DFT results

| Compound | Space group | experiment | Theory | Remark | Result |
|---|---|---|---|---|---|
| Mn$_2$CrTaO$_6$ | R3 | - | DFT-HSE06 | - | high-frequency dielectric constant 4.81; refractive index 2.19; birefringence magnitude 0.013; reflectance R (hν < E$_g$) 0.140; electronic polarizability 14.6 Å³ per formula unit |
| SrPdF4 | I4/mcm | - | DFT-r2SCAN | - | high-frequency dielectric constant 2.63; ionic dielectric constant ε$_{ion}$ 3.20; refractive index 1.62; birefringence magnitude 0.051; reflectance R (hν < E$_g$) 0.056; electronic polarizability 7.62 Å³ per formula unit |
| LiSrGaN$_2$ | C2/m | - | DFT-r2SCAN | - | high-frequency dielectric constant 5.53; ionic dielectric constant ε$_{ion}$ 14.5; refractive index 2.35; birefringence magnitude 0.021; reflectance R (hν < E$_g$) 0.163; electronic polarizability 9.31 Å³ per formula unit |
| CsCuUSe$_3$ | Cmcm | - | r2SCAN+rVV10 and HSE06 | - | high-frequency dielectric constant 5.88; ionic dielectric constant ε$_{ion}$ 4.69; refractive index 2.43; birefringence magnitude 0.518; reflectance R (hν < E$_g$) 0.173; electronic polarizability 25.7 Å³ per formula unit |
| Cu$_2$FeSn$_3$S$_8$ | R-3m | - | r2SCAN+U and PBEsol+U | - | high-frequency dielectric constant 11.7; ionic dielectric constant ε$_{ion}$ 4.98; refractive index 3.42; birefringence magnitude 0.047; reflectance R (hν < E$_g$) 0.299; electronic polarizability 52.3 Å³ per formula unit |
| SrGaIrO$_5$ | C2/c | - | r2SCAN and PBEsol+U | - | high-frequency dielectric constant 11.6; ionic dielectric constant ε$_{ion}$ 10.6; refractive index 3.40; birefringence magnitude 1.343; reflectance R (hν < E$_g$) 0.298; electronic polarizability 19.4 Å³ per formula unit |
| ilmenite AgSbO$_3$ | - | - | DFT-HSE06 | - | high-frequency dielectric constant 3.93; refractive index 1.98; birefringence magnitude 0.054; reflectance R (hν < E$_g$) 0.108; electronic polarizability 8.14 Å³ per formula unit |
| Ba4SrSn5O15 | P4/mmm | - | DFT-HSE06 | - | high-frequency dielectric constant 4.03; refractive index 2.01; birefringence magnitude 0.000; reflectance R (hν < E$_g$) 0.112; electronic polarizability 41.9 Å³ per formula unit |
| TiTaO$_4$ | I4$_1$md | - | DFT-HSE06 | - | high-frequency dielectric constant 4.94; refractive index 2.22; birefringence magnitude 0.121; reflectance R (hν < E$_g$) 0.144; electronic polarizability 9.30 Å³ per formula unit |
| Bi$_2$MgRhO$_6$ | P2$_1$/c | - | DFT-HSE06 | - | high-frequency dielectric constant 9.56; refractive index 3.09; birefringence magnitude 0.454; reflectance R (hν < E$_g$) 0.261; electronic polarizability 21.6 Å³ per formula unit |
| AuTa$_2$F$_{12}$ | P-1 | - | DFT-HSE06 | - | high-frequency dielectric constant 2.36; refractive index 1.54; birefringence magnitude 0.074; reflectance R (hν < E$_g$) 0.045; electronic polarizability 15.8 Å³ per formula unit |
| ZnC4N6 | Pnma | Zn(N(CN)2)2 (phase not stated): refractive index = 1.702 (single crystal, at 589 nm, greatest principal value) | r2SCAN and r2SCAN+rVV10 | has imaginary modes | high-frequency dielectric constant 2.76; ionic dielectric constant ε$_{ion}$ 1.42; refractive index 1.66; birefringence magnitude 0.296; reflectance R (hν < E$_g$) 0.062; electronic polarizability 14.5 Å³ per formula unit |
| RbSmTe$_2$ | R-3m | - | DFT-HSE06 | - | high-frequency dielectric constant 5.74; refractive index 2.40; birefringence magnitude 0.353; reflectance R (hν < E$_g$) 0.169; electronic polarizability 22.2 Å³ per formula unit |
| SrAu$_2$O$_4$ | I4$_1$/a | - | DFT-HSE06 | - | high-frequency dielectric constant 5.34; refractive index 2.31; birefringence magnitude 0.319; reflectance R (hν < E$_g$) 0.157; electronic polarizability 13.9 Å³ per formula unit |
| MgCd$_4$O$_5$ | I4/mmm | - | DFT-HSE06 | - | high-frequency dielectric constant 4.74; refractive index 2.18; birefringence magnitude 0.031; reflectance R (hν < E$_g$) 0.137; electronic polarizability 16.5 Å³ per formula unit |
| Ba$_7$Cl$_2$F$_{12}$ | P-6 | - | DFT-HSE06 | - | high-frequency dielectric constant 2.50; refractive index 1.58; birefringence magnitude 0.005; reflectance R (hν < E$_g$) 0.051; electronic polarizability 32.5 Å³ per formula unit |
| Mn$_2$(PO$_4$)(P$_2$O$_7$) | P-1 | - | DFT-HSE06 | - | high-frequency dielectric constant 3.65; refractive index 1.91; birefringence magnitude 0.204; reflectance R (hν < E$_g$) 0.098; electronic polarizability 21.4 Å³ per formula unit |
| NiFeTa$_4$O$_{12}$ | Cmmm | - | r2SCAN+U and HSE06 | - | high-frequency dielectric constant 4.84; ionic dielectric constant ε$_{ion}$ 26.3; refractive index 2.20; birefringence magnitude 0.111; reflectance R (hν < E$_g$) 0.141; electronic polarizability 27.7 Å³ per formula unit |
| MgSn(BO$_3$)$_2$ | R-3 | - | DFT-HSE06 | - | high-frequency dielectric constant 3.10; refractive index 1.76; birefringence magnitude 0.117; reflectance R (hν < E$_g$) 0.076; electronic polarizability 9.41 Å³ per formula unit |
| LiAsF$_6$ | R-3 | - | DFT-HSE06 | - | high-frequency dielectric constant 1.96; refractive index 1.40; birefringence magnitude 0.001; reflectance R (hν < E$_g$) 0.028; electronic polarizability 5.33 Å³ per formula unit |
| Cs2B12Br12 | R-3 | - | DFT-HSE06 | - | high-frequency dielectric constant 3.13; refractive index 1.77; birefringence magnitude 0.024; reflectance R (hν < E$_g$) 0.077; electronic polarizability 61.3 Å³ per formula unit |
| SnNbMoO$_6$ | P4$_2$nm | - | DFT-HSE06 | - | high-frequency dielectric constant 5.45; refractive index 2.34; birefringence magnitude 0.162; reflectance R (hν < E$_g$) 0.160; electronic polarizability 15.5 Å³ per formula unit |
| PrP5 | P21/m | - | DFT-r2SCAN | - | high-frequency dielectric constant 11.1; ionic dielectric constant ε$_{ion}$ 2.37; refractive index 3.33; birefringence magnitude 0.223; reflectance R (hν < E$_g$) 0.290; electronic polarizability 24.2 Å³ per formula unit |
| PbCu(SO$_4$)(OH)$_2$ | P2$_1$/m | refractive index = 1.83 (linarite, at 589 nm, birefringent, single value), size of the birefringence = 0.05 (linarite) | DFT-HSE06 | - | high-frequency dielectric constant 3.29; refractive index 1.81; birefringence magnitude 0.049; reflectance R (hν < E$_g$) 0.084; electronic polarizability 12.6 Å³ per formula unit |
| RhSi3P3 | P21 | - | DFT-r2SCAN | - | high-frequency dielectric constant 14.9; ionic dielectric constant ε$_{ion}$ 2.61; refractive index 3.87; birefringence magnitude 0.096; reflectance R (hν < E$_g$) 0.347; electronic polarizability 22.8 Å³ per formula unit |
| CaFe$_2$(P$_2$O$_7$)$_2$ | P-1 | - | r2SCAN+U and HSE06 | - | high-frequency dielectric constant 3.04; ionic dielectric constant ε$_{ion}$ 8.12; refractive index 1.74; birefringence magnitude 0.076; reflectance R (hν < E$_g$) 0.074; electronic polarizability 24.4 Å³ per formula unit |
| Y$_2$NiCoO$_6$ | P2$_1$/c | - | DFT-HSE06 | - | high-frequency dielectric constant 6.89; refractive index 2.62; birefringence magnitude 0.090; reflectance R (hν < E$_g$) 0.201; electronic polarizability 16.9 Å³ per formula unit |
| SrLa2O4 | Fd-3m | - | DFT-HSE06 | - | high-frequency dielectric constant 3.36; refractive index 1.83; birefringence magnitude 0.000; reflectance R (hν < E$_g$) 0.086; electronic polarizability 14.4 Å³ per formula unit |
| Ba$_3$Ge$_6$O$_9$N$_4$ | P3 | - | DFT-HSE06 | - | high-frequency dielectric constant 3.32; refractive index 1.82; birefringence magnitude 0.031; reflectance R (hν < E$_g$) 0.085; electronic polarizability 35.7 Å³ per formula unit |
| SeS | Fddd | - | DFT-HSE06 | - | high-frequency dielectric constant 3.92; refractive index 1.98; birefringence magnitude 0.463; reflectance R (hν < E$_g$) 0.108; electronic polarizability 8.35 Å³ per formula unit |
| LaCoIrO$_6$ | P312 | - | DFT-HSE06 | - | high-frequency dielectric constant 6.37; refractive index 2.52; birefringence magnitude 0.370; reflectance R (hν < E$_g$) 0.187; electronic polarizability 17.6 Å³ per formula unit |
| Ag$_2$In$_2$SiS$_6$ | Cc | - | DFT-r2SCAN | - | high-frequency dielectric constant 5.85; ionic dielectric constant ε$_{ion}$ 4.05; refractive index 2.42; birefringence magnitude 0.074; reflectance R (hν < E$_g$) 0.172; electronic polarizability 37.5 Å³ per formula unit |